Computed values

formula, space group, case, theory, remark, result
ZnEt2 adsorbed on β-Si3N4(0001) with 6.0 Si-H and 6.0 NH per nm², -, "molecular adsorption, coverage 0.67 nm⁻²", rev-vdW-DF2//r2SCAN+rVV10, not checked against measurements, adsorption energy (negative if bound) -0.52 eV
surface reaction RuCl4* → RuCl3* + Cl* on aluminum-terminated RuAl(100) precovered with 4.7 C2H5/nm², -, in-plane cell area 1.07 nm², harmonic transition-state theory on RPBE//rev-vdW-DF2, "the barrier may be too high, as the path starts above the reactants' lowest state; the layer rearranges into a higher form than its reference, and a lower one may exist; may be too fast, as any rise to the separated fragments isn't counted", "log10 of the reaction probability per collision from the gas (300 °C, if the layer doesn't block it) 0.0"
monoclinic ZrO2, P21/c, "N on O's site next to Y on Zr's site, charge +4, at a 3-fold site of O, C1 symmetry, local vibrational mode: the 2nd highest of 3, mainly a stretch of O-N", r²SCAN, "its lab check passed, but had no case like this; the structure may be metastable in r2SCAN", isotope shift of the harmonic wavenumber (¹⁵N in place of ¹⁴N at the defect's N) -25.4 cm-1; isotope shift of the harmonic wavenumber (¹⁸O in place of ¹⁶O at an O 1.27 Å from the defect's N) -23.7 cm-1
substitutional Co on the Mo sublattice at the (211) twin boundary in C11b MoSi2, -, "replacing Mo at the most compressed boundary site, coverage of one solute atom per 0.85 nm²", r²SCAN, not checked against measurements, segregation energy from a substitutional site in bulk MoSi2 (negative if bound) -0.43 eV
Ge, -, "vacancy–indium defect pair (Vac_Ge–In_Ge), spin-polarized, total moment 0 μB at charge state -1 and 1 μB at charge state -2", HSE06, it has rearranged away from the named sites; the spin is unsure; depends on the cell's size; such values missed their lab check, emission width at 0 K (electron capture at charge -1) 0.04 eV; emission width at 0 K (hole capture at charge -2) 0.04 eV
the reaction Ir(MeCp)* → Ir* + (MeCp)* on Ir(100), -, -, r2SCAN+rVV10//rev-vdW-DF2, the same calculation in rev-vdW-DF2 missed its lab check, activation barrier from the adsorbed reactant 1.50 eV
m-HfO2, -, "niobium–barium defect pair (Nb_Hf–Ba_Hf), charge -2, spin 1/2, about C1 symmetry, nucleus: Nb with 7 O at 1.92 to 2.38 Å, part of the defect and with the most spin", r2SCAN on HSE06 geometries, -, net spin on the atom (in its Voronoi cell) 0.728 electrons
4H-SiC, -, "chlorine–arsenic defect pair (Cl_C–As_Si), 4H polytype, charge -1, spin 1/2, on the hexagonal site of C and the hexagonal site of Si, about C1 symmetry, nucleus: C with 4 Si at 1.84 to 1.89 Å, 1.84 Å from the atom with the most spin", r2SCAN on HSE06 geometries, -, net spin on the atom (in its Voronoi cell) 0.032 electrons
gas-phase reaction NiF → Ni + F, -, -, a collision-limit estimate on CCSD(T)//PBE0-D3(BJ), not checked against measurements; a ground state's spin is unsure; a large T1 diagnostic; the program warned about an electronic state, log10 of an upper bound on the high-pressure rate constant in s⁻¹ (200 °C) -29.6; log10 of an upper bound on the high-pressure rate constant in s⁻¹ (300 °C) -21.8; log10 of an upper bound on the high-pressure rate constant in s⁻¹ (400 °C) -16.3
amorphous indium zinc oxide with an atomic In:Zn ratio of 1:1, -, "O atom (bonded to 2 In and 2 Zn; 3.20 Å from the defect) at an O vacancy with one H 4.6 Å away (charge -1; as H on metal; the missing O was bonded to 3 In and 1 Zn; the metals nearest to the vacant site are In at 1.7 Å, In at 2.3 Å, In at 2.5 Å, In at 2.5 Å and Zn at 3.5 Å)", r²SCAN, "such values missed their lab check; a learned potential made the glass; it may ionize in a larger cell; metals trap two of the electrons, and in HSE06 such forms are almost never as stable as charge +1; the sign means little, as η is near 1", quadrupole coupling C_Q of ¹⁷O -1.82 MHz; field-gradient asymmetry η 0.97
gas-phase ligand exchange Mo(N(CH3)2)4 + AlH3 → MoH(N(CH3)2)3 + AlH2(N(CH3)2), -, -, ωB97M-V//ωB97X-D3(BJ), not checked against measurements, "transition-state enthalpy at 298 K (relative to the separated reactants, singlet path, step 1 of 2) -16.5 kJ/mol"
hafnium nitride HfN, "Fm-3m, cubic", "iron diffusion via vacancies, at a N lattice site with a paired N vacancy, rich limits bounded by the pure elements or by spontaneously forming vacancies, no competing compounds included", optB86b-vdW on r2SCAN geometries, the same calculation in r2SCAN missed its lab check; diffusion in real samples may be far faster, activation energy of diffusion with equilibrium vacancies (Hf-rich) 2.66 eV; activation energy of diffusion with equilibrium vacancies (N-rich) 4.32 eV
gas-phase reaction VCl3(NMe2) → VCl3 + NMe2, -, -, a collision-limit estimate on r2SCAN-D4//PBE0-D3(BJ), not checked against measurements, log10 of an upper bound on the high-pressure rate constant in s⁻¹ (400 °C) -2.5
bare GaSb(110), -, "etch step *SbH + HBr(g) → Br (on 1 Ga) + *SbH-H (HBr splitting its H-Br bond; once the site has reacted with 1 HBr), 1.58 nm² cell", HSE06-D3(BJ)//r2SCAN+rVV10, not checked against measurements, adsorption energy before reaction (negative if bound) -0.81 eV; reaction energy (from the separated reactants to the product) -0.69 eV
Si-Si oxidation in the SiH2(SiH3)-SiH3 silicon cluster model by H2O2(aq), -, "with 2 more explicit water molecules and 1 mol dm⁻³ etchant, oxidation in more than one step, not the most favourable route found", r2SCAN-D4/SMD//B3LYP-D4, this method missed its lab check; a structure keeps a stray imaginary mode, Gibbs energy barrier at 25 °C (largest rise from the reactants or any minimum reached first) 115.6 kJ/mol
amorphous 2:1:3 indium-gallium-zinc oxide, -, "In atom (bonded to 5 O; to 6 O without the defect; 2.53 Å from the defect) at an O vacancy holding one H (charge -1; as H on metal; the missing O was bonded to 3 In and 1 Zn; nearest metals In at 2.0 Å, Zn at 2.4 Å, In at 2.4 Å, In at 2.5 Å and Zn at 2.9 Å)", r²SCAN, "such values missed their lab check, which had only other elements; a learned potential made the glass; metals trap two of the electrons, and in HSE06 such forms are almost never as stable as charge +1; includes a lasting rearrangement of the glass", quadrupole coupling C_Q of ¹¹⁵In 170 MHz; field-gradient asymmetry η 0.53
interstitial H near the interface of SiO2 on relaxed Si0.5Ge0.5(001), -, "0.3 Å into Si0.5Ge0.5 from interface 1, Si coordination 2 (charge +1) and 1 (charge -1)", TASK, one site in one model; shallow levels aren't counted, stable charge with the Fermi level at the VBM of Si0.5Ge0.5 1 e; stable charge with the Fermi level at the CBM of Si0.5Ge0.5 -1 e
α-Al2O3, "R-3c, rhombohedral", "technetium substituting for aluminum (Tc_Al), charge 0, spin 1, about C1 symmetry, nucleus: Al with 6 O at 1.85 to 1.99 Å, 3.53 Å from the atom with the most spin", DD-PBE0 on HSE06 geometries, -, quadrupole coupling eQVzz/h of ²⁷Al -3.87 MHz; net spin on the atom (in its Voronoi cell) 0.004 electrons
CaAg2, Imma, "averaged over orientations, single crystal with fully diffuse surfaces", RPBE + a Boltzmann size-effect model, not checked against measurements; its bulk resistivity comes from a calculation that missed its lab check, thin-film resistivity at 295 K (5 nm thick) 23.7 μΩ cm; thin-film resistivity at 295 K (10 nm thick) 16.6 μΩ cm; thin-film resistivity at 295 K (20 nm thick) 12.6 μΩ cm; thin-film resistivity at 295 K (50 nm thick) 10.0 μΩ cm
amorphous indium gallium oxide with an atomic In:Ga ratio of 1:2, -, "In atom (bonded to 6 O; to 5 O without the defect; 2.58 Å from the defect) at interstitial H (charge +1; as a hydroxyl; nearest metals Ga at 2.4 Å, In at 2.6 Å, In at 2.7 Å, In at 3.0 Å and Ga at 3.1 Å)", LAK on r2SCAN geometries, "such values missed their lab check, which had only other elements; a learned potential made the glass", quadrupole coupling C_Q of ¹¹⁵In 178 MHz
amorphous In-Ga oxide (In:Ga = 1:1), -, "O atom (bonded to 2 In and 1 Ga; 2.14 Å from the defect) at interstitial H (charge +1; as a hydroxyl; nearest metals Ga at 2.5 Å, In at 2.6 Å, Ga at 2.6 Å, Ga at 2.7 Å and In at 2.8 Å)", r²SCAN, such values missed their lab check; a learned potential made the glass; includes a lasting rearrangement of the glass, quadrupole coupling C_Q of ¹⁷O 5.24 MHz; field-gradient asymmetry η 0.51
Zn2SnO4 (P4122) containing 7.7×10²⁰ cm⁻³ substitutional Sb on Zn sites (3.12% site fraction), -, "ordered array of neutral impurities, 4 nearest-neighbor O, pure host's r2SCAN lattice, local symmetry 2, spin-orbit coupling neglected", LAK on r2SCAN geometries, the same calculation in HSE06 missed its lab check, optical effective mass of the electrons 0.441 m_e; unscreened plasma energy 1.55 eV
niobium silicide NbSi2, "P6_222, hexagonal", "bismuth diffusion via vacancies, on the Si sublattice, in a pair with one Si vacancy", optB86b-vdW on r2SCAN geometries, not checked against measurements; activation energies built on it missed their lab check, migration barrier (along [001]) 1.27 eV; upper bound on the migration barrier (in all three dimensions) 1.36 eV; top of the highest hop in which the guest moves (above the lowest guest-vacancy pair) 0.50 eV
hexagonal La2O3, "P-3m1, trigonal", "chromium substituting for lanthanum (Cr_La), charge -2, spin 5/2, about C1 symmetry, nucleus: La with 7 O at 2.35 to 2.95 Å, 3.37 Å from the atom with the most spin, mean of 2 alike", PBEsol on HSE06 geometries, hardly checked against measurements for such a metal; this charge is never the stable one; the ground state is unsure; the isotropic part lacks core polarization, isotropic ¹³⁹La hyperfine coupling a 2.93 MHz; axial ¹³⁹La hyperfine coupling b (A∥ = a + 2b) 0.76 MHz
bare CoO(100) surface, -, "reaction Co* + 2 HCl(g) + 2 PMe3(g) → Co vacancy holding 2 H + CoCl2(PMe3)2(g) at a top Co atom (originally bonded to 5 O), surface area of 1.42 nm² per cell", HSE06-D3(BJ)//r2SCAN+rVV10, not checked against measurements; a structure isn't fully relaxed; another spin state is close in energy, overall reaction energy per atom removed -2.54 eV
"aqueous oxidation of the Si-H bond of Si(OH)-H on an edge of a ten-atom cage cut from silicon and capped with H, as on a (100) face (a cluster model of silicon) by ClO⁻", -, "1 M etchant, +3 explicit H2O, multi-step oxidation", ωB97M-V/SMD//B3LYP-D4, this method missed its lab check, "electronic energy of the reactant complex relative to the separated reactants -54.4 kJ/mol; electronic energy of the first transition state relative to the separated reactants (Si-O forms) -47.8 kJ/mol; electronic energy of the intermediate relative to the separated reactants (adduct) -54.0 kJ/mol; electronic energy of the second transition state relative to the separated reactants (H-O forms, Si-H breaks and O-Cl breaks) 4.9 kJ/mol; electronic energy of the product complex relative to the separated reactants -485.6 kJ/mol"
SiO2/4H-SiC(11-20), -, O atom (bonded to 1 C at 1.45 Å and 1 Si at 1.68 Å with an angle of 118°; 2.3 Å from the defect's centre; 0.5 Å into the amorphous SiO2 from the interface) at an O vacancy (charge 0; 0.6 Å into the amorphous SiO2 from the interface) in a stack, r2SCAN ΔSCF on HSE06 geometries, atoms' shifts narrowly missed their lab check; one small model of the interface, core-level O 1s binding-energy shift (relative to the mean line inside the amorphous SiO2 without the defect) -0.98 eV
gallium nitride GaN, -, "lithium–germanium defect pair (Li_Ga–Ge_Ga), charge 0, spin 1/2, about Cs symmetry, nucleus: Ga with 4 N at 1.94 to 1.96 Å, 4.36 Å from the atom with the most spin, mean of 2 alike", r2SCAN on HSE06 geometries, the isotropic part lacks core polarization; in a test radical the isotropic part was over 25% off the all-electron value, isotropic ⁶⁹Ga hyperfine coupling a -8.81 MHz; axial ⁶⁹Ga hyperfine coupling b (A∥ = a + 2b) 0.89 MHz
osmium silicide OsSi, "Pm-3m, cubic", "isolated 2.97 nm thick (111) slab, 35-layer slab, Si-terminated on both sides", RPBE on rescaled r2SCAN geometries, not checked against measurements, "excess energy over the bulk crystal (0 K, surplus atoms referred to diamond Si) 0.067 eV/atom; excess energy per nominal surface area (0 K, surplus atoms referred to diamond Si) 1.22 J/m²"
perovskite SrZrO3 with 2 Sc for Zr and 1 O vacancy in 8 formula units, -, "lowest arrangement found, stress-free, space group Pm, pseudocubic axes a ≤ b ≤ c", LDA, the same calculation in PBEsol on the r2SCAN+rVV10 structure missed its lab check, optical permittivity along a 4.52; optical permittivity along b 4.56; optical permittivity along c 4.57
α-MoO3, "Pnma, orthorhombic", "selenium substituting for oxygen (Se_O), Wyckoff 4c, CN = 1 (Mo), d_avg = 1.67 Å, growth conditions minimizing the formation energy, with μ_Se − μ_Se(element) = 0 eV and μ_O − μ_O(element) = -1.59 eV", r2SCAN+rVV10 with HSE06 band edges, an unsure finite-size correction; a lower state may be missing; not checked against measurements, formation energy with Fermi level at valence band top (charge +6) -8.11 eV
"initially bare CoSi2(111), ending in a Si-Co-Si trilayer, after adsorbing 0.9 N per nm²", -, 1.10 nm² cell, rev-vdW-DF2//r2SCAN+rVV10, "a rebuilt layer, which a real surface needn't reach; r2SCAN+rVV10's magnetism here may be an artefact", work function 5.03 eV; change in work function from the unmodified surface -0.27 eV